DFT results

Crystal & System & Theory & Vertical displacement of SiCl at 10.17 fs [Å] & Vertical displacement of SiCl at 21.46 fs [Å] & Vertical displacement of SiCl at 36.68 fs [Å] & Vertical displacement of SiCl at 53.64 fs [Å] & Vertical displacement of SiCl at 78.43 fs [Å] & Vertical displacement of SiCl at 106.38 fs [Å] \\
\hline
Si(111) surface with every top-layer atom capped by a single Cl & recoil ejection of SiCl from the surface, single 8.435 eV recoil event, entire SiCl fragment knocked perpendicularly away from the surface, initially held by 3 Si–Si bonds with its Si atom 2.06 Å lower than the highest atom, lateral cell area 1.15 nm², 0 K & r2SCAN molecular dynamics & 0.51 & 1.01 & 1.56 & 2.02 & 2.55 & 3.03 \\